Simulation summary

| formula | symmetry | system | method | remark | result |
|---|---|---|---|---|---|
| amorphous Ga-Zn oxide (Ga:Zn = 2:1) | - | Zn atom (bonded to 6 O at 1.98 to 2.47 Å), defect-free, quenched sample 3 | r2SCAN with semicore states | such values missed their lab check; a learned potential made the glass | electric quadrupole interaction constant C_Q(⁶⁷Zn) 19.6 MHz |
| wurtzite BeO | P6<sub>3</sub>mc | Sr at the Be position (SrBe), under the most favourable growth conditions for the dopant, Δμ_Sr = -0.1 eV and Δμ_Be = -0.05 eV relative to the elemental phases | r2SCAN with HSE06 band edges + a polaron self-interaction correction | not converged with the cell's size; not checked against measurements | defect formation energy ΔH<sub>D</sub>,q (q = +1, E<sub>F</sub> = E<sub>V</sub>) 4.21 eV |
| OOH on Cl-precovered Ru(0001) (5.9 Cl/nm²) | - | cell cross-section 1.02 nm^2 | RPBE//rev-vdW-DF2 | the same calculation in rev-vdW-DF2 missed its lab check on clean surfaces; an adsorbed state may be short-lived | formation energy relative to H<sub>2</sub>O(g) and H<sub>2</sub>(g) 3.85 eV |
| reaction 7/2 [Al(N(CH3)2)3]2(g) + ZrF4(g) → ZrAl3(s) + 4 AlF(g) + 21 CH3NCH2(g) + 21/2 H2(g) | - | - | r2SCAN+rVV10//rev-vdW-DF2 | this method missed its lab check, putting depositions too far uphill | ΔE<sub>elec</sub> of reaction 46.93 eV; Δ<sub>r</sub>G at 200 °C, p<sub>i</sub> = 1 bar for every gas 19.66 eV; Δ<sub>r</sub>G at 300 °C, p<sub>i</sub> = 1 bar for every gas 14.84 eV; Δ<sub>r</sub>G at 400 °C, p<sub>i</sub> = 1 bar for every gas 10.01 eV |
| H_i in the interfacial region of Al<sub>2</sub>O<sub>3</sub> on Si(001) | - | 0.0 Å into the amorphous Al2O3 from interface 2, the lower (001) face of Si against Al2O3, bonded to 1 Si at charge +1, bonded to 1 Si at charge -1 | HSE06 | one site in one model; one charge is only metastable; its rebonding leaves an atom further out short of a bond; this method missed its lab check | E(0/-1) − E<sub>V</sub>, with E<sub>V</sub> of Si -0.54 eV; energy from the 0/-1 defect level up to the conduction band minimum of silicon 1.66 eV; (0/-1) charge transition level above the VBM of amorphous Al<sub>2</sub>O<sub>3</sub> 2.89 eV; energy from the 0/-1 transition level up to the amorphous Al<sub>2</sub>O<sub>3</sub> CBM 2.55 eV |
| C occupying a Si site at the coincidence-site-lattice Σ5 (210)[001] symmetric tilt boundary in fluorite NiSi<sub>2</sub> | - | 1 solute atom per 1.30 nm² | PBEsol | not checked against measurements; the solute relaxes over 1 Å off that site | segregation energy from its most stable form, off the lattice sites beside an empty Si site, in bulk NiSi2 (negative if bound) (most stable site) -2.18 eV |
| hexagonal AuSn | P6<sub>3</sub>/mmc | NiAs-type crystal, [-12-10] shear loading on (10-10), cell otherwise free to relax | r2SCAN | - | relative change in shear-plane spacing at 1.4% shear strain 0.0 %; relative change in shear-plane spacing at 3.5% shear strain -0.1 %; relative change in shear-plane spacing at 7% shear strain -0.6 %; relative change in shear-plane spacing at 10.5% shear strain -0.6 %; relative change in shear-plane spacing at 14% shear strain -0.5 %; relative change in shear-plane spacing at 17.5% shear strain -0.5 % |
| gas-phase formation of Ir(CH<sub>3</sub>O)<sub>2</sub>F<sub>4</sub> and HF from Ir(CH<sub>3</sub>O)F<sub>5</sub> and CH<sub>3</sub>OH by protonolysis | - | - | r2SCAN-D4//ωB97X-D3(BJ) | the same calculation in ωB97M-V missed its lab check on transition metals' reaction enthalpies; strong spin-orbit coupling is left out | ΔH<sub>rxn</sub> at 298 K -48.6 kJ mol⁻¹ |